Compound, Space group, Case, Functional, Work function [eV]
Pd2Ni, Immm, "(110) surface, 10.8 Å film", r2SCAN+rVV10, 4.92